Simulation summary

## Bi3InLa in No. 11
r2SCAN+rVV10 results
mean Bader charge (La): 1.46 e
mean Bader charge (In): 0.19 e
mean Bader charge (Bi): -0.55 e

## L12 PdCu3 in Pm-3m
r²SCAN results
plasma frequency: 7.23 eV
rms Fermi velocity: 8.03 ×10⁵ m/s
resistivity times mean free path: 8.19 ×10⁻¹⁶ Ω m²

## Ga4Cu5Ba2 in No. 69
r²SCAN results
field gradient Vzz (Ba): 10.5 ×10²¹ V/m²
field gradient's asymmetry (Ba): 0.99
quadrupole coupling size (Ba): 60.1 MHz
highest NQR line (Ba): 34.6 MHz
field gradient Vzz (Ga): -6.11 ×10²¹ V/m²
field gradient's asymmetry (Ga): 0.29

## RhCd2KF8 in No. 10
r²SCAN results
energy above hull: 68 meV/atom
cohesive energy: 3.61 eV/atom
density: 4.88 g/cm³

## CaAs in No. 189
HSE06 results
calculated band gap: 0.4 eV

## Sn3SrBa4O12 in No. 229
r²SCAN results
interband ε2 (0.5 eV): 7.2
interband ε2 (0.75 eV): 3.1
interband ε2 (1 eV): 1.3
interband ε2 (1.25 eV): 0.82
interband ε2 (1.5 eV): 0.86
interband ε2 (2 eV): 0.44

## BaSr2In6 in P6/mmm
r²SCAN results
electrons per atom (filled shells, Ba 5p): 6.0
band centre from the Fermi level (filled shells, Ba 5p): -13.84 eV
electrons per atom (filled shells, In 5s): 1.2
band centre from the Fermi level (filled shells, In 5s): -5.77 eV
electrons per atom (filled shells, In 5p): 2.6
band centre from the Fermi level (filled shells, In 5p): -1.95 eV

## NiSc7Cl12 in R-3
HSE06 results
calculated least direct gap: 1.08 eV